crystal, symmetry, functional, formation energy from the elements [eV atom⁻¹], measured
triclinic LiMn(PO4)F, P-1, r2SCAN+U, -2.54, -
V2IrC, R-3m, r²SCAN, -0.60, -
monoclinic CsLu5Se8, C2/m, r2SCAN+rVV10, -2.08, -
orthorhombic Ca2Ir4PtB4, Fmmm, r²SCAN, -0.73, -
monoclinic BiIrCl6, C2, r2SCAN+rVV10, -0.96, -
FeSeS, P21/c, r²SCAN, -0.39, -
monoclinic Na2LaAcSe4, P2/m, r2SCAN+rVV10, -2.00, -
orthorhombic LaAu2As2, Cmcm, r²SCAN, -0.71, -
hexagonal BaPtZn, P63/mmc, r²SCAN, -0.74, -
orthorhombic CaAu4Si2, Cmmm, r²SCAN, -0.42, -
hexagonal Y3Rh9Sn3Si2, P-62m, r²SCAN, -0.93, -
orthorhombic K3CmO3, Imma, r²SCAN, -2.06, -
In2PoS4, I4/m, r2SCAN+rVV10, -0.54, -
monoclinic Cu2NiS3, Cc, r²SCAN, -0.34, -
orthorhombic ZrCrFe, Amm2, r²SCAN, 0.02, -
monoclinic MgFe2Br8, C2/m, r2SCAN+U+rVV10, -0.89, -
ScNbFe, Amm2, r²SCAN, 0.06, -
orthorhombic RbGdMgSe3, Cmcm, r2SCAN+rVV10, -1.79, -
monoclinic B4PoO8, C2/c, r²SCAN, -2.23, -
tetragonal NaCu2TaSe4, P-42m, r2SCAN+rVV10, -0.72, -
SrCaNi2, Amm2, r²SCAN, -0.01, -
trigonal LiCaBiF6, P-31c, r²SCAN, -3.20, -
orthorhombic Zr5Si2Sb2, Cmce, r²SCAN, -0.93, -
monoclinic BaSr2OsO6(O2), P2/m, r²SCAN, -2.10, -
TlNO3-III, Pnma, r²SCAN, -0.59, formation enthalpy = -58.01 kcal/mol (298 K)
rhombohedral AcMgGeCl, R-3m, r2SCAN+rVV10, -1.42, -
monoclinic Ba3Au4Zn7, C2/m, r²SCAN, -0.43, -
monoclinic KLiSrBr4, P21/m, r2SCAN+rVV10, -2.07, -
orthorhombic Y2Fe2Al, Immm, r²SCAN, -0.10, -
tetragonal Nb2VSb, P42/mmc, r²SCAN, -0.27, -
orthorhombic RbSrCrF6, Imma, r2SCAN+U, -3.47, -
Pt(NO3)2, P21/c, r2SCAN+rVV10, -0.30, -